DFT results

DFT (LDA) run on InAl2B3N6 (P-6m2) finished: near-Fermi-level density of states (DOS, window half-width ≈ 0.4 eV) = 0.056 states/eV per atom
r²SCAN+rVV10 run on MoTiSe3Te (P21/m), ε_[100] = +1%, uniaxial finished: near-Fermi-level density of states (DOS, window half-width ≈ 0.4 eV) = 0.298 states/eV per atom